Computed values

formula & symmetry & functional & result & measured \\
\hline
monoclinic C7H13NO2S2 & #4 & r2SCAN+rVV10 & slope of Eg versus pressure -30.6 meV/GPa; calculated change in band gap per unit volumetric strain 0.43 eV; calculated direct-gap volume deformation potential aV 0.20 eV; bulk modulus under hydrostatic loading 14.1 GPa & - \\
Rb2PtH6 & Fm-3m & r2SCAN & slope of Eg versus pressure -55.1 meV/GPa; calculated change in band gap per unit volumetric strain 0.89 eV; calculated direct-gap volume deformation potential aV 0.93 eV; bulk modulus under hydrostatic loading 16.2 GPa & - \\
CsCuS6 & P-1 & r2SCAN+rVV10 & slope of Eg versus pressure -110 meV/GPa; calculated change in band gap per unit volumetric strain 2.04 eV; calculated direct-gap volume deformation potential aV 2.03 eV; bulk modulus under hydrostatic loading 18.6 GPa & - \\
CdSeO4·H2O & P21/c & r2SCAN & slope of Eg versus pressure 66.4 meV/GPa; calculated change in band gap per unit volumetric strain -2.11 eV; calculated direct-gap volume deformation potential aV -2.11 eV; bulk modulus under hydrostatic loading 31.8 GPa & - \\
monoclinic Al1 Ba2 Cu1 F9 & #4 & r2SCAN & slope of Eg versus pressure -19.0 meV/GPa; calculated change in band gap per unit volumetric strain 1.11 eV; calculated direct-gap volume deformation potential aV 0.78 eV; logarithmic volume derivative of the magnetic moment 0.00; bulk modulus under hydrostatic loading 58.1 GPa & - \\
monoclinic C4H2O4Pb & #14 & r2SCAN+rVV10 & slope of Eg versus pressure -26.8 meV/GPa; calculated change in band gap per unit volumetric strain 0.57 eV; calculated direct-gap volume deformation potential aV 0.57 eV; bulk modulus under hydrostatic loading 21.1 GPa & - \\
triclinic C4 F2 O2 Tl1 & #2 & r2SCAN & slope of Eg versus pressure -230 meV/GPa; calculated change in band gap per unit volumetric strain 3.34 eV; calculated direct-gap volume deformation potential aV 3.29 eV; bulk modulus under hydrostatic loading 14.5 GPa & - \\
monoclinic B2 Cs2 Ga2 O7 & #14 & r2SCAN & slope of Eg versus pressure 125 meV/GPa; calculated change in band gap per unit volumetric strain -4.31 eV; calculated direct-gap volume deformation potential aV -4.31 eV; bulk modulus under hydrostatic loading 34.5 GPa & - \\
triclinic C16H12N2O2 & #2 & r2SCAN+rVV10 & slope of Eg versus pressure -88.5 meV/GPa; calculated change in band gap per unit volumetric strain 1.38 eV; calculated direct-gap volume deformation potential aV 0.91 eV; bulk modulus under hydrostatic loading 15.5 GPa & - \\
SrCu2SnSe4 & I222 & r2SCAN+rVV10 & slope of Eg versus pressure -94.4 meV/GPa; calculated change in band gap per unit volumetric strain 3.15 eV; calculated direct-gap volume deformation potential aV 3.15 eV; bulk modulus under hydrostatic loading 33.3 GPa & - \\
triclinic Ge7 Si9 & #1 & r2SCAN & slope of Eg versus pressure -16.3 meV/GPa; calculated change in band gap per unit volumetric strain 1.40 eV; calculated direct-gap volume deformation potential aV 1.53 eV; bulk modulus under hydrostatic loading 86.1 GPa & - \\
double perovskite Sr2EuSbO6 & - & r2SCAN & slope of Eg versus pressure 10.3 meV/GPa; calculated change in band gap per unit volumetric strain -1.42 eV; calculated direct-gap volume deformation potential aV -1.31 eV; logarithmic volume derivative of the magnetic moment 0.13; bulk modulus under hydrostatic loading 138 GPa & - \\
Hg-1223 (Hg1223) & - & r2SCAN & slope of Eg versus pressure 1.9 meV/GPa; calculated change in band gap per unit volumetric strain -0.18 eV; calculated direct-gap volume deformation potential aV -1.17 eV; logarithmic volume derivative of the magnetic moment 0.19; bulk modulus under hydrostatic loading 91.6 GPa & Ba2Ca2Cu3HgO8 (Hg-1223, P4/mmm): bulk modulus = 92.6 GPa (optimally doped) \\
monoclinic bismuth manganese trioxide & #15 & r2SCAN+U & slope of Eg versus pressure -59.9 meV/GPa; calculated change in band gap per unit volumetric strain 6.06 eV; calculated direct-gap volume deformation potential aV 5.71 eV; logarithmic volume derivative of the magnetic moment 0.14; bulk modulus under hydrostatic loading 101 GPa & - \\
tetragonal Ca1 Ge1 Mn1 & #129 & r2SCAN & slope of Eg versus pressure -30.1 meV/GPa; calculated change in band gap per unit volumetric strain 1.70 eV; calculated direct-gap volume deformation potential aV 1.65 eV; logarithmic volume derivative of the magnetic moment 0.33; bulk modulus under hydrostatic loading 56.5 GPa & - \\
Sr3Sn2MoO9 & C2/m & r2SCAN+U & slope of Eg versus pressure -0.1 meV/GPa; calculated change in band gap per unit volumetric strain 0.02 eV; calculated direct-gap volume deformation potential aV -0.02 eV; logarithmic volume derivative of the magnetic moment 0.17; bulk modulus under hydrostatic loading 169 GPa & - \\